Computed values

* hydroxylated α-Al2O3 substrate, (0001) face, bridging OH site density 15.3 nm⁻², reaction O-H* + SiHCl3 → O-SiHCl2* + HCl (first ligand exchange), 1.37 nm² cell: transition-state theory on r²SCAN+rVV10 (remark: this method missed its lab check on barriers) log10 of the rate constant in s⁻¹ from the adsorbed state at 300 °C 7.2, log10 of the rate constant in s⁻¹ from the adsorbed state at 400 °C 7.9
* amorphous InGaO_x (In/Ga = 1/2), O atom (bonded to 1 In and 3 Ga at 1.95 to 2.15 Å), defect-free, quenched sample 1: r2SCAN (remark: such values missed their lab check; a learned potential made the glass) electric quadrupole coupling constant C_Q of the O-17 nucleus -1.60 MHz, EFG asymmetry parameter η 0.77
* perovskite SrTiO3 with 2 N for O and 1 O vacancy in 4 formula units, lowest arrangement found, stress-free, space group P1, pseudocubic axes a ≤ b ≤ c, single domain at 0 K and fixed strain: PBEsol (remark: the same calculation in r2SCAN+rVV10 missed its lab check; the cell is polar, so this may be a frozen ferroelectric's response; omits the quantum motion that keeps real SrTiO3 non-polar) minimum eigenvalue of the total (electronic + ionic) dielectric tensor 60.1, intermediate principal static relative permittivity 68.1, static dielectric constant ε_s (largest principal component) 85.4
* clean NiSi(010) surface (indexed in Pnma with b as the shortest axis), Xe atom (bonded to Ni of the surface) of reacted XeF2 (split into Xe (on Ni) and 2 × F (on Si)), coverage 0.89 per nm²: PBEsol ΔSCF on r²SCAN+rVV10 geometries (remark: not checked against measurements; the thin slab distorts; the surface is metastable, as it has a lower form; other products may be lower) Xe 3d5/2 BE shift from Xe with 2 bonded F neighbors in XeF2 vapor (WF of the adsorbate-free surface added) -4.63 eV